DFT results

NaRaIrH$_6$ (F$\bar{4}$3m, No. 216), (110) surface, film thickness 5.6 Å
functional: GGA-PBEsol
calculated band-gap energy: 3.2 eV

Fe$_4$CoGe$_2$ (R$\bar{3}$m, No. 166)
functional: SOGGA11
N(E) within ~0.4 eV of E$_F$: 0.769 states/eV per atom
spin polarization near E$_F$: 0.81 %
largest on-site spin moment: 2.304 μ_B

ThTa2O7 (P-1), neutral O vacancy (site 7 of 7), 40-atom cell
functional: GGA-PBEsol
remark: doubtful: it relaxed to a cell whose proportions differ from the given one's by over 8%
calculated widest DOS gap near the Fermi level E$_F$: 2.029 eV
calculated gap between the highest occupied and lowest unoccupied levels: 0.939 eV

ordered Hf$_{0.5}$Zr$_{0.5}$O$_2$ (I4$_1$md, No. 109), Bi-for-Hf substitution, site fraction 1/4
functional: r²SCAN+rVV10
total spin moment m$_s$ of the cell: 1 μ_B
largest on-site spin moment: 0.158 μ_B

Fe$_6$Co (R$\bar{3}$, No. 148), (11$\bar{2}$0) surface, film thickness 10.5 Å
functional: GGA-PBEsol
calculated band-gap energy: 0.0 eV

ScNi$_2$B (P3$_2$12, No. 153), Cu-for-Ni substitution, site fraction 1/18
functional: HSE
calculated gap between the highest occupied and lowest unoccupied levels: 0.000 eV

chalcopyrite cadmium silicon diarsenide (I$\bar{4}$2d, No. 122), W-for-Cd substitution, site fraction 1/8
functional: r²SCAN
energy of substitution: 3.5 eV

MnCo$_3$ (P$\bar{6}$m2, No. 187), (11$\bar{2}$0) surface, film thickness 3.7 Å
functional: MEAM (force field)
surface formation energy: 1.9 J/m^2

Sc$_2$HfSiO$_7$ (Cm, No. 8), Se-for-O substitution (site 3 of 5), doped with 14.3% selenium
functional: M11
calculated widest DOS gap near the Fermi level E$_F$: 9.653 eV
calculated gap between the highest occupied and lowest unoccupied levels: 9.653 eV

Ti$_2$IrGe$_2$ (P4/mnc, No. 128), neutral H interstitial, 40 atoms per supercell, pure elements as reference
functional: DFT-LDA
remark: doubtful: it includes the strain energy of another functional's geometry
defect formation energy: -0.5 eV

AlSiP3 (Pnma), (100) surface, 5.9 Å film
functional: HSEsol
remark: doubtful: it includes the strain energy of another functional's geometry
surface formation energy: 0.6 J/m^2

HfTiSiGe (P2$_1$/m, No. 11)
functional: r²SCAN
shortest interatomic contact: 2.400 Å

B$_5$P$_2$AsSb$_2$ (R3m, No. 160), (11$\bar{2}$0) surface, film thickness 3.4 Å
functional: HSE
ionisation energy: 5.9 eV

AgInS$_2$O$_8$ (C2/m, No. 12)
functional: GAM
remark: doubtful
hole eff. mass (directional harmonic avg.): 3.219 m_e

BaIrGe (P4/nmm, No. 129)
functional: GGA-PBEsol
min. optical phonon freq. at Γ (imag. as negative): 68.74 cm^-1

Ti$_2$Co$_3$Ir$_3$ (R$\bar{3}$m, No. 166)
functional: MACE-MPA-0 (machine-learned potential)
volume: 13 A^3/atom

BaLa$_5$S$_8$ (I$\bar{4}$, No. 82), neutral vacancy on the La sublattice (site 1 of 2), supercell of 28 atoms
functional: HSE
remark: doubtful: the cell, or its vacuum, may be too small for this result
N(E) within ~0.4 eV of E$_F$: 0.437 states/eV per atom

CsRbHgSn (Amm2), neutral Hg interstitial, 32-atom cell, from the pure elements
functional: N12
remark: doubtful: it includes the strain energy of another functional's geometry
defect formation energy: 0.3 eV

Cs$_5$HF$_4$ (I4/m, No. 87), neutral vacancy on the Cs sublattice (next to 4 F and 2 H), supercell of 30 atoms
functional: HSE
calculated widest DOS gap near the Fermi level E$_F$: 4.229 eV
calculated gap between the highest occupied and lowest unoccupied levels: 0.288 eV
total spin moment m$_s$ of the cell: 1 μ_B
largest on-site spin moment: 0.366 μ_B

ordered ZnS$_{0.5}$Te$_{0.5}$ (R3m, No. 160), Sb-for-S substitution (site 1 of 2), site fraction 1/8
functional: r²SCAN
unit-cell parameter a: 4.083 Å
c-axis length: 40.54 Å
mean dopant–neighbour distance over the 4 closest atoms: 2.552 Å
volumetric strain based on volume per atom: 1.849 %

Rh2Sb (Pnma), (100) surface, 11.4 Å film
functional: GGA-PBEsol
surface formation energy: 1.4 J/m^2

SnGe$_2$ (Cm, No. 8), Si-for-Sn substitution (next to 1 Ge and 3 Sn), site fraction 1/12
functional: GGA-PBEsol
remark: doubtful: the average over energy may be far from the value at the Fermi level itself, and can even change the other way
N(E) within ~0.4 eV of E$_F$: 0.117 states/eV per atom

In2Al2P3As (P3m1), (11-20) surface, 8.1 Å film
functional: r²SCAN
calculated band-gap energy: 2.2 eV

Tl$_2$HgSe$_2$ (Pbam, No. 55), (010) surface, film thickness 11.4 Å
functional: r²SCAN
ionisation energy: 5.3 eV